First-principles data

HSE06 on r²SCAN geometries gives a Zn atom (neighbours O at 1.93, 1.96 and 2.02 Å; nearest metal Zn at 2.99 Å; 2.16 Å from the defect) at an O vacancy (charge +1; the missing O was bonded to 1 In, 1 Ga and 2 Zn; nearest metals Ga at 1.8 Å, Zn at 2.2 Å, In at 2.5 Å, Zn at 2.6 Å and Zn at 3.2 Å) in amorphous In-Ga-Zn oxide (In:Ga:Zn = 1:1:4) (remark: not checked against measurements; a learned potential made the glass; the isotropic part lacks core polarization; this form is never the stable one in HSE06) an isotropic part of the ⁶⁷Zn hyperfine interaction of 94.0 MHz, a smallest-magnitude ⁶⁷Zn A-tensor principal component of 89.0 MHz, an intermediate-magnitude principal component of the zinc-67 hyperfine interaction of 90.0 MHz and a ⁶⁷Zn hyperfine coupling Azz (largest-magnitude principal value) of 103 MHz.
PBEsol gives tetragonal P42/nmc Hf₀.₅Zr₀.₅O₂ with Al substituting 6.25% of the cation sites and charge-compensating vacancies on 1.56% of the O sites (in-plane cell vectors of the polar phase's (111) plane scaled by +3% biaxial strain, own orientation of lowest energy, one special quasi-random Hf₁₅Zr₁₅Al₂O₆₃ cell) (remark: not checked against measurements; the tetragonal cell is distorted, and is tetragonal only on average) a mean electronic dielectric constant of 5.15.